{"compound": "AlEt3 adsorbed on bare bixbyite In2O3(111)", "system": "intact molecule, surface coverage 0.56 nm^-2", "method": "r2SCAN+rVV10", "remark": "at best metastable, as a reacted form is lower in r2SCAN+rVV10", "minimum C-In distance between adsorbate C and surface In [Å]": 2.50, "minimum Al-O distance between adsorbate Al and surface O [Å]": 1.82, "largest Al-C bond length change upon adsorption [Å]": 0.164, "largest C-H bond length change upon adsorption [Å]": 0.012}